Q: What does r2SCAN+rVV10 give for the band of the C-C stretch of CH2 bonded to C and Si (mixed with the C-C stretch of CH3 bonded to C; rock of CH3 bonded to C; one mode per cell) at the reacting site after the step O-H* + O-Si(nPr)Cl2* → (O)2Si(nPr)Cl* + HCl (earlier: Si(nPr)Cl3 binds at O-H and loses Cl as HCl) on amorphous SiO2 with 4.1 OH per nm² (1.5 nm² cell) (remark: not checked against measurements; one small patch, and a learned potential made the glass; the product may have lower forms)?
A: The infrared intensity (per cell, field normal to the surface) is 1.0 km/mol.